Calculated properties

r2SCAN gives a Ga atom (bonded to 4 O; 2.81 Å from the defect) at interstitial H (charge +1; as a hydroxyl; nearest metals Zn at 2.4 Å, Zn at 2.5 Å, Zn at 2.5 Å, Zn at 2.6 Å and Ga at 2.8 Å) in amorphous mixed oxide of indium, gallium and zinc in the atomic proportions 1:3:6 (remark: such values missed their lab check; a learned potential made the glass) a ⁷¹Ga C_Q of 20.2 MHz and a ηQ of 0.52.
r2SCAN predicts that a Ga atom (bonded to 4 O; 3.61 Å from the defect) at an O vacancy holding two H (charge 0; as two H on metals; the missing O was bonded to 1 In, 1 Ga and 1 Zn; nearest metals Zn at 2.1 Å, In at 2.1 Å, Zn at 2.7 Å, Ga at 3.0 Å and Ga at 3.1 Å) in a-InGaZnO4 cooled at a rate of 3 × 10¹² K/s (remark: such values missed their lab check; a learned potential made the glass) has a ⁷¹Ga C_Q of 23.4 MHz and a ηQ of 0.51.
r2SCAN predicts that a Ga atom (bonded to 4 O at 1.81 to 1.91 Å) in amorphous mixed oxide of indium, gallium and zinc in the atomic proportions 1:3:2 (defect-free, quenched sample 3) (remark: such values missed their lab check; a learned potential made the glass) has a ⁷¹Ga C_Q of 17.7 MHz and a ηQ of 0.23.
HSE06 on r2SCAN geometries predicts that a Ga atom (bonded to 4 O at 1.80 to 1.87 Å) in amorphous In-Ga oxide (In:Ga = 1:2) (defect-free, quenched sample 2) (remark: such values missed their lab check; a learned potential made the glass) has a ⁷¹Ga C_Q of -12.7 MHz.
r2SCAN with semicore states predicts that a Ga atom (bonded to 4 O at 1.83 to 1.86 Å) (the highest in coupling of 3 such) in amorphous In-Ga mixed oxide with a molar In-to-Ga ratio of 1:5 (defect-free, quenched sample 2) (remark: such values missed their lab check; a learned potential made the glass) has a ⁷¹Ga C_Q of 23.3 MHz.
r2SCAN gives a Ga atom (bonded to 4 O; 2.68 Å from the defect) at interstitial H (charge -1; as H on metal; nearest metals In at 1.8 Å, In at 1.9 Å, Ga at 2.7 Å, Ga at 3.2 Å and In at 3.4 Å) in amorphous mixed oxide of indium, gallium and zinc in the atomic proportions 2:2:1 (remark: such values missed their lab check; a learned potential made the glass; usually not the lowest form at this charge; the sign means little, as η is near 1) a ⁷¹Ga C_Q of 12.4 MHz and a ηQ of 0.99.
HSE06 on r2SCAN geometries gives a Ga atom (bonded to 4 O; to 5 O without the defect; 2.39 Å from the defect) at an O vacancy (charge +2; the missing O was bonded to 2 In and 2 Ga; nearest metals In at 2.2 Å, Ga at 2.4 Å, In at 2.5 Å, Ga at 2.6 Å and Ga at 3.4 Å) in amorphous In-Ga mixed oxide with a molar In-to-Ga ratio of 3:1 (remark: such values missed their lab check; a learned potential made the glass; includes a lasting rearrangement of the glass) a ⁷¹Ga C_Q of 35.2 MHz.
HSE06 on r2SCAN geometries gives a Ga atom (bonded to 5 O; 3.55 Å from the defect) at interstitial H (charge -1; as a hydroxyl; nearest metals Ga at 2.6 Å, Zn at 2.7 Å, Ga at 3.1 Å, Ga at 3.2 Å and Ga at 3.3 Å) in amorphous Ga-Zn mixed oxide with a molar Ga-to-Zn ratio of 5:1 (remark: such values missed their lab check; a learned potential made the glass; metals trap two of the electrons, and in HSE06 such forms are almost never as stable as charge +1; includes a lasting rearrangement of the glass) a ⁷¹Ga C_Q of -14.4 MHz.
LAK on r2SCAN geometries predicts that a Ga atom (bonded to 5 O and 1 H; to 5 O without the defect; 1.74 Å from the defect) at an O vacancy holding one H (charge +1; as H on metal; the missing O was bonded to 3 Ga; nearest metals Ga at 1.7 Å, Ga at 1.9 Å, Ga at 2.1 Å, Ga at 3.3 Å and Ga at 3.4 Å) in amorphous Ga2O3 (remark: such values missed their lab check; a learned potential made the glass) has a ⁷¹Ga C_Q of -16.2 MHz.
r2SCAN gives a Ga atom (bonded to 5 O; 3.51 Å from the defect) at an O vacancy holding one H (charge -1; as H on metal; the missing O was bonded to 1 Ga and 2 Zn; nearest metals In at 1.6 Å, In at 1.8 Å, Zn at 1.9 Å, Zn at 3.5 Å and In at 3.6 Å) in amorphous mixed oxide of indium, gallium and zinc in the atomic proportions 5:1:3 (remark: such values missed their lab check; a learned potential made the glass; it may ionize in a larger cell; metals trap two of the electrons, and in HSE06 such forms are almost never as stable as charge +1) a ⁷¹Ga C_Q of -24.3 MHz and a ηQ of 0.51.
HSE06 on r2SCAN geometries predicts that a Ga atom (bonded to 4 O; to 5 O without the defect; 2.21 Å from the defect) at an O vacancy holding two H (charge 0; as two H on metals; the missing O was bonded to 3 Ga; nearest metals Ga at 1.6 Å, Ga at 2.2 Å, Ga at 3.1 Å, Zn at 3.2 Å and Ga at 3.3 Å) in amorphous Ga-Zn mixed oxide with a molar Ga-to-Zn ratio of 2:1 (remark: such values missed their lab check; a learned potential made the glass; the sign means little, as η is near 1) has a ⁷¹Ga C_Q of 14.1 MHz.
HSE06 on r2SCAN geometries predicts that a Ga atom (bonded to 4 O; 3.14 Å from the defect) at interstitial H (charge -1; as H on metal; nearest metals In at 1.8 Å, Ga at 1.8 Å, In at 3.1 Å, Ga at 3.1 Å and In at 3.4 Å) in amorphous mixed oxide of indium, gallium and zinc in the atomic proportions 3:1:1 (remark: such values missed their lab check; a learned potential made the glass; usually not the lowest form at this charge; the sign means little, as η is near 1) has a ⁷¹Ga C_Q of -9.1 MHz.